DFT results

When CrP2 [C2/m] is calculated with r2SCAN meta-GGA, the DOS at the Fermi level is 0.20 per eV per atom. When monoclinic Tl2Mn2SnSe6 [C2/m] is calculated with r2SCAN+rVV10, the unsigned on-site spin magnetic moment (Mn, w/ SOC) is 3.95 μB and the total spin moment M_spin with spin–orbit coupling (SOC) is 7.99 μB per formula unit.